DFT results

crystal; symmetry; system; functional; electron work function [eV]
NiRhAl2(110) surface; Fm-3m, no. 225; no spin; GGA-PBEsol; 4.89
PtIn(10-10) surface; P63/mmc, no. 194; -; r²SCAN; 4.08
Ca4Cu2Te3(01-11) surface; P-3m1, no. 164; -; GGA-PBEsol; 2.81
InN(10-10) surface; P63mc, no. 186; -; r²SCAN+rVV10; 4.45
Sc3Rh5B2(311) surface; P4/mbm, no. 127; -; r²SCAN; 4.00
MgAuGa; Pnma; (100) surface; r²SCAN; 3.57
Sm4RhSn4; Pnma; (010) surface; r²SCAN; 3.64
Cu6InGe(111) surface; P4/mmm, no. 123; -; r²SCAN; 4.57
Ag15Sn2P15N32(100) surface; I-4, no. 82; -; r²SCAN; 5.41
CuAgAl; P4/nmm; (111) surface; r²SCAN; 4.23
Al5Ge(021) surface; Cmmm, no. 65; -; r²SCAN; 4.21
ScPd5Sn(001) surface; P4/mmm, no. 123; -; r²SCAN; 4.68
HfZr2Ni2(210) surface; P4/mbm, no. 127; no spin; r²SCAN; 3.44
Co9Ga8Sb2(010) surface; P-1, no. 2; -; r²SCAN; 4.36
MgRuB2; Pnma; (011) surface; r²SCAN; 3.44
Ni4GeSi(013) surface; Pnma, no. 62; no spin; r²SCAN; 4.60